formula  case  theory  remark  result
sinoite (Si2N2O)  hydrogen interstitial defect, net magnetization 1 μB (q = 0), 0 μB (q = -1)  DD-r²SCAN  one charge is never the lowest (negative U); one vibration describes it poorly; such values missed their lab check  Huang-Rhys parameter for charge state 0, from the relaxed geometry of charge state -1 49; energy of the effective phonon mode at charge 0, 1D configuration coordinate for the 0/-1 transition 51 meV; Huang-Rhys parameter for charge state -1, from the relaxed geometry of charge state 0 22; energy of the effective phonon mode at charge -1, 1D configuration coordinate for the 0/-1 transition 105 meV; spectral width of the emission at T = 0 K (h⁺ capture, initial q = -1) 0.66 eV
adsorbed Cl2 on the Si0.5Ge0.5(100)-2×1 surface with singly Cl-terminated dimers (one Cl per dimer atom)  coverage 0.82 per nm², reacted: split into 2 × Cl (on Si), 1 Cl-Cl bond opened  RPBE-D3//r²SCAN+rVV10  not checked against measurements; one random arrangement of the alloy; other products may be lower  adsorption energy of the reacted state relative to the gas-phase molecule (negative if exothermic) -1.42 eV
baddeleyite-type HfO2  substitutional nitrogen impurity at the oxygen site, charge 0, spin 1/2, on the O site with 3 Hf at a mean 2.08 Å, about C1 symmetry, nucleus: N with 3 Hf at 2.10 to 2.18 Å, part of the defect and with the most spin  PBEsol on HSE06 geometries  this charge is never the stable one  ¹⁴N isotropic hyperfine coupling constant 13.0 MHz; ¹⁴N dipolar HFCC A_dip (A∥ = A_iso + 2A_dip) 32.2 MHz; ¹⁴N NQCC 6.21 MHz; integrated spin magnetization in the atom's Voronoi volume 0.753 electrons
CH3C(CH3)NH adspecies on the Si termination of TaSi2(10-12)  -  detailed balance with unit sticking on rev-vdW-DF2  this method missed its lab check on binding energies  common logarithm of the desorption rate coefficient k_des in s⁻¹ at 200 °C 0.8; common logarithm of the desorption rate coefficient k_des in s⁻¹ at 300 °C 3.9; common logarithm of the desorption rate coefficient k_des in s⁻¹ at 400 °C 6.1